Calculated properties

HgZnS2, (11-20)-oriented film, roughly 8 angstroms thick, using the ordered phase's crystallographic axes, outermost sulfur atoms replaced by selenium by PBEsol+D3(BJ) → ionization potential 5.73 eV
In5GaTeSe5 (space group Cm), two-dimensional crystal, 2-layer-thick film by r²SCAN+D3(BJ) (remark: doubtful) → ionization potential 5.70 eV
Cd2In2O5(11-20) surface (space group R3m), slab thickness = 5.3 Å by LDA → ionization potential 5.77 eV
InGaSe3(010) surface (space group Cc), slab thickness = 11.9 Å by SOGGA → ionization potential 5.73 eV
Hf2ZrSnS8 (space group Pm), two-dimensional crystal, 1-layer by r²SCAN+D3(BJ) → ionization potential 6.83 eV
As2SSe2 (space group R-3m), sheet, 3 layers by LDA → ionization potential 5.37 eV
Hg2SiS4 (space group I-42m), (101) surface, 15.1 Å film by PBEsol → ionization potential 6.21 eV
CsClF(110) surface (space group I4/mmm), slab thickness = 6.0 Å by r²SCAN+SOC → ionization potential 6.22 eV
Ti2TaNi2Al5(101) surface (space group P4/mbm), slab thickness = 3.6 Å by r2SCAN → ionization potential 4.07 eV
LiCrBr4 (space group P2/m), sheet, 2 layers by HISS → ionization potential 7.85 eV
LiCrSe2, (11-20)-oriented film, ~7 Å thick ({110} of the parent cubic lattice), outermost Li replaced by Cu by r2SCAN → ionization potential 5.27 eV
SrCa3Ge2 (space group Pmc21), (110) surface, 12.8 Å film by PBEsol → ionization potential 2.46 eV